| formula | case | method | remark | single-atom removal energy, referenced to an isolated adatom on the surface [eV] |
|---|---|---|---|---|
| Sb4 supported on trimethylsilylated α-cristobalite SiO2(101) with OSiMe3 and OH surface densities of 2.4 and 2.4 nm⁻², respectively | lowest-lying isomer found, unreacted with the support | PBEsol | the same calculation in r2SCAN+rVV10 missed its lab check; an atom lies within the surface; may include a change of the surface itself; includes the cost of raising sunken adatoms to the surface; includes a change of depth between the clusters | 4.34 |